NaMnSi2O6 pyroxene | r2SCAN+rVV10 | highest spin moment of any atom: 3.441 μB